{"compound": "cubic Ge3P4", "space_group": "P-43m", "method": "r2SCAN+rVV10", "formation energy per atom [eV/atom]": 0.02}
{"compound": "SrMnP2O7", "space_group": "P21/c", "method": "r2SCAN+U", "formation energy per atom [eV/atom]": -2.80}
{"compound": "antiperovskite Mn3PtN", "space_group": "Pm-3m", "method": "r2SCAN", "formation energy per atom [eV/atom]": -0.66}
{"compound": "Mn2FeTaO6", "space_group": "R3", "method": "r2SCAN+U", "formation energy per atom [eV/atom]": -2.39}
{"compound": "orthorhombic Bi2Sn3Se6", "space_group": "Cmcm", "method": "optB86b-vdW", "formation energy per atom [eV/atom]": -0.41}
{"compound": "orthorhombic Sc2ZrCo", "space_group": "Pnma", "method": "r2SCAN", "formation energy per atom [eV/atom]": -0.13}
{"compound": "triclinic ZnNi3B4O10", "space_group": "P1", "method": "r2SCAN+U", "formation energy per atom [eV/atom]": -2.09}
{"compound": "hexagonal Ta3V7Si6", "space_group": "P-62m", "method": "r2SCAN", "formation energy per atom [eV/atom]": -0.63}
{"compound": "rhombohedral SrCa2Sc4O9", "space_group": "R32", "method": "r2SCAN", "formation energy per atom [eV/atom]": -3.56}
{"compound": "MnTiO3-I", "method": "r2SCAN+U", "formation energy per atom [eV/atom]": -2.84, "experiment": "formation enthalpy = -1358.6 kJ/mol (pyrophanite, 298.15 K)"}
{"compound": "monoclinic AcBi3S6", "space_group": "P2_1/m", "method": "r2SCAN+rVV10", "formation energy per atom [eV/atom]": -0.99}
{"compound": "rhombohedral ZnSnF6", "space_group": "R-3", "method": "r2SCAN+rVV10", "formation energy per atom [eV/atom]": -2.73}
{"compound": "orthorhombic HfTiZnN", "space_group": "Cmcm", "method": "r2SCAN", "formation energy per atom [eV/atom]": -1.18}
{"compound": "tetragonal BaMg4Si3", "space_group": "P4/mmm", "method": "r2SCAN", "formation energy per atom [eV/atom]": -0.34}
{"compound": "tetragonal ordered ZnSe0.2S0.8", "space_group": "I-4m2", "method": "r2SCAN", "formation energy per atom [eV/atom]": -0.95}
{"compound": "MgSnN2", "space_group": "I-42d", "method": "r2SCAN", "formation energy per atom [eV/atom]": -0.48}